Computed values

DFT (LDA) predicts that Al2Ga2PSb3 (space group Amm2, orthorhombic) has an energy relative to the composition-weighted average of Ga4PSb3 and Al4PSb3 in their Amm2 forms of 5.717 meV/atom.